Within HSE03, hcp titanium is found to have a density of states within about 0.2 eV of the Fermi energy of 0.664 states/eV per atom and an average electron speed at the Fermi level of 3.757 10⁵ m/s.
Within HSE, CuNiRuTa in Pmmm, #47 (-1.6% biaxial strain in the (001) plane) is found to have a density of states within about 0.2 eV of the Fermi energy of 0.116 states/eV per atom, a strain-induced change in total energy of 9.947 meV atom⁻¹ and an average in-plane stress (tensile positive) of -7.766 GPa.
Within optB88-vdW, ZrTa2AsP2 in Amm2, #38 is found to have a density of states within about 0.2 eV of the Fermi energy of 0.756 states/eV per atom.
Within HSE12, Sr2CuO3 (distrontium cuprate) in Immm, #71 (+2.4% biaxial strain in the (001) plane) is found to have a density of states within about 0.2 eV of the Fermi energy of 0.078 states/eV per atom, a strain-induced change in total energy of 8.660 meV atom⁻¹ and an average in-plane stress (tensile positive) of 3.845 GPa.